andremeyerite BaFe2Si2O7: theory against experiment

Density
- calculated, r²SCAN+U: 4.28 g/cm³
- measured: 4.15 g/cm³ (andremeyerite, single crystal, natural crystal, minor Mn and Mg)